DFT results

[r2SCAN meta-GGA] the Σ3 (55-1)/(117)[1-10] asymmetric tilt grain boundary in rock-salt MgO (remark: from thin grains and few k-points, so it can be tenths of an eV off; the two grains' band edges are offset, which narrows the gap): highest occupied level relative to the bulk valence band maximum = 0.32 eV, lowest empty level relative to the bulk conduction band minimum = -1.30 eV